Computed values

| Compound | Space group | Method | Result |
|---|---|---|---|
| Li4ScSbO6 | #5 | r2SCAN | scandium electric field gradient (Vzz) 1.72 ×10²¹ V/m²; η of the EFG at Sc 0.13; magnitude of e²qQ/h at the Sc site 9.14 MHz; Sc NQR frequency ν_NQR (highest line) 1.96 MHz; antimony electric field gradient (Vzz) -1.25 ×10²¹ V/m²; η of the EFG at Sb 0.71 |
| Ni2VBO6 | #62 | HSE06 | computed band gap Eg 3.0 eV |
| Mg6ZnSb | #38 | r2SCAN | volume-normalized absorption cross section of a small nanosphere in water (400–700 nm) 7.4 μm²/μm³; volume-normalized absorption cross section of a small nanosphere in water (700–1350 nm) 2.1 μm²/μm³ |
| Fe10O11F9 | Pm | r2SCAN+U | enthalpy of formation -2.0 eV per atom |
| YZr3Fe8 | R3m | r2SCAN | resistivity × MFP, worst axis 18.3 ×10⁻¹⁶ Ω m²; spin polarization P of the electric current 15 % |
| NaLaZnTe3 | Cmcm | r2SCAN+rVV10 | 5d orbital population per La atom (occupied states) 1.9; 4f orbital population per La atom (occupied states) 0.2; occupied La 4f band center relative to the valence band maximum -0.91 eV; 3d orbital population per Zn atom (occupied states) 10; occupied Zn 3d band center relative to the valence band maximum -6.77 eV; 5s orbital population per Te atom (occupied states) 1.8 |
| Sc3Ir4Ga | #47 | r2SCAN | enthalpy of formation -1.0 eV per atom |
| C12H12CoN10O10S2 | #2 | r2SCAN+rVV10 | elastic constant C24 3.4 GPa; elastic constant C25 -8.5 GPa; elastic constant C26 0.9 GPa; elastic constant C34 0.6 GPa; elastic constant C35 0.3 GPa; elastic constant C36 0.3 GPa |
| Ba2AcRhO6 | C2/m | r2SCAN | total DOS at the Fermi energy calculated with SOC 0.29 per eV per atom |
| La2CoPtC | #123 | r2SCAN | magnitude of e²qQ/h at the Co site 85.6 MHz; Co NQR frequency ν_NQR (highest line) 18.3 MHz; carbon electric field gradient (Vzz) -2.96 ×10²¹ V/m²; η of the EFG at C 0.00 |
| Ra2CdSb2 | #72 | r2SCAN+rVV10 | average volume per atom 40 Å^3/atom |
| CaLaIr4Ga4 | P4/mmm | r2SCAN | Drude plasma energy ħΩ_p 3.65 eV; square root of the mean-square Fermi velocity 4.22 ×10⁵ m/s; ρ·λ 16.8 ×10⁻¹⁶ Ω m²; lowest Drude plasma frequency 3.08 eV; highest plasma frequency ωp in any direction 4.59 eV; ρλ product along the best axis 10.4 ×10⁻¹⁶ Ω m² |